Simulation summary

tetragonal Al4ThC4 in I4/m by r²SCAN -> shear modulus 113 GPa, modulus of elasticity 279 GPa
monoclinic ZrPaSrNaO6 in P2_1 by r²SCAN -> shear modulus 64 GPa, modulus of elasticity 162 GPa
monoclinic Zr5MgCe2N10 in Cm by r²SCAN -> shear modulus 108 GPa, modulus of elasticity 274 GPa
Sm3IrIn5 in P321 by r²SCAN -> shear modulus 37 GPa, modulus of elasticity 94 GPa